Simulation summary

## Sc-doped InGaZnO₄ (R3m, 6.25% of Zn sites, 7.7×10²⁰ cm⁻³), crystal with Ga and Zn in separate layers, periodic array of neutral dopants, at the undoped r2SCAN lattice, no spin-orbit coupling
LAK on r2SCAN geometries results
remark: the same calculation in HSE06 missed its lab check
optical bandgap increase with EF raised rigidly in the undoped host bands to give the same electron count: 0.979 eV
electron optical mass (pristine host, rigid-band model, same carrier concentration): 0.394 m0
bare plasma energy for the same number of electrons in the rigid bands of the undoped host: 1.64 eV

## heavily doped ZnTe (F-43m) with 1.56% substitution of Te by Cl ([Cl] = 2.8×10²⁰ cm⁻³), periodic array of neutral dopants, at the undoped r2SCAN+rVV10 lattice, no spin-orbit coupling
r²SCAN results
remark: the same calculation in HSE06 missed its lab check
optical bandgap increase with EF raised rigidly in the undoped host bands to give the same electron count: 0.534 eV
electron optical mass (pristine host, rigid-band model, same carrier concentration): 0.232 m0
bare plasma energy for the same number of electrons in the rigid bands of the undoped host: 1.29 eV

## bulk ZnSe (F-43m) in which Na substitutes for 6.25% of the Zn (N_Na = 1.4×10²¹ cm⁻³), periodic array of neutral dopants, at the undoped r2SCAN lattice, no spin-orbit coupling
LAK on r2SCAN geometries results
remark: the same calculation in HSE06 missed its lab check
Burstein–Moss shift ΔEBM (undoped host, rigid bands, same hole concentration): 0.414 eV
optical hole mass with EF shifted rigidly in the undoped host bands to give the same hole count: 0.741 m0
bare plasma frequency ωp of the pristine host under rigid-band p-type doping to the same carrier density: 1.60 eV

## InSb (F-43m) with Se on 6.25% of the Sb sites (9.0×10²⁰ cm⁻³), periodic array of neutral dopants, at the undoped r2SCAN+rVV10 lattice, no spin-orbit coupling
LAK on r2SCAN geometries results
remark: the same calculation in HSE06 missed its lab check
optical bandgap increase with EF raised rigidly in the undoped host bands to give the same electron count: 1.071 eV
electron optical mass (pristine host, rigid-band model, same carrier concentration): 0.210 m0
bare plasma energy for the same number of electrons in the rigid bands of the undoped host: 2.43 eV